Relaxed structures from a DFT study of perovskite SrZrO3 with 1 Sr for Zr and 1 O vacancy in 8 formula units; lowest arrangement found, stress-free

They can include metastable forms, forms that only their symmetry keeps from distorting, and reference structures, such as a clean host or a free molecule. Many lattices were held, and may come from another functional. Learned potentials proposed many of the starting structures, and made any amorphous part.

A crystal, started in the perovskite structure (23 O, 9 Sr and 7 Zr atoms), relaxed in PBEsol with the lattice free:
39
Lattice="8.3022 0.0046 0.016 0.0047 8.1952 -0.0531 0.0161 -0.0532 8.2444" pbc="T T T"
O 6.699 5.962 0.006
Sr 4.272 0.341 0.057
O 5.939 2.477 0.055
O 1.775 5.635 0.091
Sr 0.008 4.035 0.214
Sr 8.156 8.124 0.282
O 2.254 0.033 1.574
O 4.209 5.846 1.699
O 6.053 0.083 1.803
O 8.264 1.879 1.885
Zr 2.079 6.211 2.011
Zr 6.196 6.197 2.029
Zr 2.044 2.066 2.118
Zr 6.186 2.179 2.116
O 8.305 6.499 2.318
O 4.114 2.228 2.381
O 6.523 4.174 2.418
O 1.794 4.066 2.469
Sr 4.175 4.442 3.939
O 2.675 6.489 3.909
Sr 4.194 0.181 4.04
Sr 8.07 -0.003 4.142
O 5.852 6.518 4.076
O 1.856 1.482 4.212
O 6.365 1.824 4.171
Sr 8.252 4.207 4.203
O 8.176 6.183 5.565
O 2.541 4.096 5.744
O 5.873 4.181 5.926
O 4.108 1.613 6.12
Zr 2.127 2.294 6.124
Zr 6.231 2.134 6.227
Zr 6.245 6.252 6.209
Sr 2.091 6.373 6.159
O 0.031 2.496 6.305
O 6.64 0.14 6.577
O 4.337 6.621 6.738
Sr 4.092 4.334 8.007
O 2.244 2.273 8.215

A crystal, started in the perovskite structure (23 O, 9 Sr and 7 Zr atoms), relaxed in r2SCAN+rVV10 with the lattice free:
39
Lattice="8.3263 0.0072 0.0145 0.0072 8.2041 -0.0443 0.0146 -0.0442 8.269" pbc="T T T"
O 6.708 5.973 0.015
Sr 4.291 0.317 0.064
O 5.969 2.477 0.055
O 1.759 5.681 0.096
Sr 0.004 4.047 0.196
Sr 8.195 8.136 0.273
O 2.264 0.043 1.586
O 4.221 5.88 1.708
O 6.077 0.089 1.817
O 8.295 1.895 1.895
Zr 2.086 6.22 2.026
Zr 6.22 6.208 2.044
Zr 2.055 2.075 2.119
Zr 6.209 2.186 2.121
O 8.329 6.505 2.338
O 4.131 2.245 2.379
O 6.536 4.183 2.427
O 1.818 4.08 2.477
O 2.664 6.515 3.929
Sr 4.208 0.184 4.043
Sr 4.184 4.446 3.964
O 5.872 6.525 4.098
Sr 8.105 0.006 4.152
O 1.867 1.499 4.223
O 6.384 1.836 4.183
Sr 8.29 4.212 4.217
O 8.2 6.18 5.608
O 2.521 4.111 5.769
O 5.894 4.183 5.95
O 4.117 1.621 6.14
Zr 2.133 2.301 6.146
Zr 6.245 2.137 6.245
Zr 6.262 6.261 6.229
Sr 2.096 6.417 6.185
O 0.031 2.469 6.33
O 6.646 0.139 6.593
O 4.348 6.615 6.758
Sr 4.102 4.342 8.045
O 2.251 2.293 8.242

A crystal, started in the perovskite structure (23 O, 9 Sr and 7 Zr atoms), relaxed in LDA with the lattice free:
39
Lattice="8.2304 0.0068 0.0166 0.0068 8.1183 -0.0549 0.0166 -0.055 8.1698" pbc="T T T"
O 6.652 5.891 0.003
Sr 4.233 0.354 0.054
O 5.866 2.477 0.054
O 1.753 5.578 0.08
Sr 0.011 3.987 0.223
Sr 8.101 8.025 0.275
O 2.245 0.031 1.55
O 4.171 5.767 1.682
O 5.994 0.082 1.774
O 8.193 1.848 1.853
Zr 2.068 6.144 1.992
Zr 6.145 6.136 2.008
Zr 2.027 2.042 2.102
Zr 6.135 2.159 2.095
O 8.236 6.447 2.295
O 4.078 2.214 2.377
O 1.765 4.031 2.45
O 6.489 4.135 2.411
Sr 4.145 4.399 3.902
O 2.668 6.431 3.877
Sr 4.159 0.187 3.997
O 5.799 6.469 4.041
Sr 8.001 -0.004 4.104
O 6.314 1.794 4.134
O 1.831 1.457 4.172
Sr 8.19 4.165 4.177
O 8.111 6.131 5.504
O 2.515 4.07 5.683
O 5.812 4.144 5.855
O 4.073 1.593 6.057
Zr 2.106 2.273 6.069
Sr 2.075 6.334 6.103
Zr 6.175 2.116 6.172
Zr 6.191 6.196 6.151
O 0.029 2.483 6.253
O 6.587 0.138 6.539
O 4.298 6.559 6.696
Sr 4.052 4.294 7.917
O 2.237 2.259 8.142
